[r2SCAN meta-GGA] amorphous In-Ga-Zn oxide (In:Ga:Zn = 4:2:3), O atom (bonded to 1 In, 1 Ga and 2 Zn; 2.83 Å from the defect) at an O vacancy (charge +2; the missing O was bonded to 4 In; nearest metals In at 2.3 Å, In at 2.3 Å, In at 2.6 Å, In at 2.6 Å and In at 3.3 Å) (remark: such values missed their lab check; a learned potential made the glass): ¹⁷O quadrupolar coupling constant C_Q = -3.32 MHz, electric field gradient asymmetry parameter = 0.52
[HSE06 on r2SCAN geometries] amorphous In-Ga mixed oxide with a molar In-to-Ga ratio of 1:1, O atom (bonded to 4 In; 3.03 Å from the defect) at an O vacancy (charge 0; the missing O was bonded to 3 In and 1 Ga; nearest metals Ga at 1.8 Å, In at 1.8 Å, In at 2.2 Å, In at 2.5 Å and Ga at 3.3 Å) (remark: such values missed their lab check; a learned potential made the glass): ¹⁷O quadrupolar coupling constant C_Q = 4.90 MHz